First-principles data

Task: estimate the LAK result for BaSrHfTiO6 in No. 47.
Answer: mean electron effective mass 0.75 electron masses